Simulation summary

When an inhibitor layer of butyl(dimethylamino)dimethylsilane (bound by SiMe2(nBu)(NMe2) → SiC8H20N* + ½ H2) on bare Cu(111) slab (simulation cell cross-section 1.48 nm²) is calculated with RPBE//r²SCAN+rVV10 (remark: r2SCAN+rVV10 missed its lab check on layers' densities and losses), the reaction energy per added molecule from 0 to 0.7 per nm² is 1.89 eV, the reaction energy per added molecule from 0.7 to 1.3 per nm² is 2.16 eV and the reaction energy per added molecule from 1.3 to 2 per nm² is 1.97 eV.

When an inhibitor layer of methanesulfonic acid (bound by MeSO3H + OH* → CH3SO3* + H2O) on methyl-terminated amorphous SiO₂ with residual OH (2.8 Si-CH₃ and 1.4 OH per nm²), a model of SiOCH (simulation cell cross-section 1.45 nm²) is calculated with HSE06-D3(BJ)//r²SCAN+rVV10 (remark: r2SCAN+rVV10 missed its lab check on layers' densities and losses; another form might fill its gaps; one patch of a glass that a learned potential made; the slab may have a lower form), the reaction energy per added molecule from 0 to 0.7 per nm² is -0.31 eV and the reaction energy per added molecule from 0.7 to 1.4 per nm² is 0.85 eV.